Simulation summary

| Crystal | Space group | Case | experimental value | Theory | Remark | Result |
|---|---|---|---|---|---|---|
| Ti3In2 | R-3m | - | - | DFT (PBEsol) | without LO-TO splitting | highest phonon wavenumber at q = 0 (without LO–TO splitting) 235 cm^-1 |
| hexagonal ZrAgAl | P-6m2 | - | - | DFT-LDA | - | mean density of states in a window of roughly ±0.2 eV centred on E<sub>F</sub> 0.712 states/eV per atom; ⟨v<sub>F</sub>⟩ 3.534 10⁵ m/s |
| rhombohedral ordered Ge<sub>1.5</sub>Si<sub>1.5</sub>C | R3m | - | - | BEEF-vdW | - | formation energy 0.46 eV/atom |
| tetragonal Sc<sub>2</sub>RhNi | P4/mmm | - | - | DFT (PBEsol) | - | volume 15.7 Å^3/atom |
| monoclinic CaFeOTe | P2<sub>1</sub>/m | at the lattice parameters of CaFeOSe | - | r²SCAN+rVV10 | - | net magnetic moment μ 0.00 μ_B/atom |
| Cd3HgSTe3 | P3m1 | -1.5% uniaxial strain along [11-20] | - | Stillinger-Weber (force field) | - | volume 31.2 Å^3/atom |
| rhombohedral HgGeCl<sub>6</sub> | R-3 | - | - | PET-MAD-S 1.6+D3(BJ) (machine-learned potential) | - | elastic stiffness constant C<sub>11</sub> 47.09 GPa; elastic stiffness constant C<sub>12</sub> 30.00 GPa; elastic stiffness constant C<sub>13</sub> 24.31 GPa; elastic stiffness constant C<sub>33</sub> 68.42 GPa; elastic stiffness constant C<sub>44</sub> -0.34 GPa |
| zircon-type ZrSiO<sub>4</sub> | - | biaxial ε<sub>∥</sub> = -1%, (110) plane | unstrained ZrSiO4 (zircon, I41/amd): thermal conductivity 6.1 W/(m K) (ceramic), thermal conductivity 0.0401 W/(cm K) (single crystal, in the basal plane, 318.7 K, natural crystal with some impurity), thermal conductivity 4.05 W/(m K) (single crystal, along c, 311 K, natural mineral, high vacuum apparatus) | DFT (PBEsol) | - | softest optical mode frequency at q = 0 (negative if unstable) 120.3 cm^-1; directionally averaged lattice thermal conductivity κ<sub>L</sub> at 300 K 21.84 W/(m·K); in-plane (⊥ c) lattice thermal conductivity at 300 K 20.65 W/(m·K); c-axis lattice thermal conductivity at 300 K 24.22 W/(m·K); average lattice thermal conductivity of the isotopically pure crystal at 300 K 22.24 W/(m·K) |
| tetragonal LiIn<sub>2</sub>SbTe<sub>2</sub> | I-4m2 | biaxial ε<sub>∥</sub> = +1.5%, (110) plane | - | TM | - | volume 33.3 Å^3/atom |
| trigonal Ba<sub>3</sub>HfSnPbO<sub>9</sub> | P3m1 | - | - | r2SCAN meta-GGA | - | softest optical mode frequency at q = 0 (negative if unstable) 88.22 cm^-1; relative permittivity ε<sub>r</sub> (electronic contribution, averaged over directions) 4.622; orientationally averaged refractive index in the long-wavelength limit 2.150; n<sub>e</sub> − n<sub>o</sub> -0.007 |
| ScAl3 | R-3m | on the lattice of YAl3 | - | rSCAN | - | mean density of states in a window of roughly ±0.4 eV centred on E<sub>F</sub> 0.374 states/eV per atom |
| rhombohedral MnTiF<sub>6</sub> (manganese fluorotitanate) | R-3 | - | - | r2SCAN meta-GGA | without LO-TO splitting | highest phonon wavenumber at q = 0 (without LO–TO splitting) 611 cm^-1 |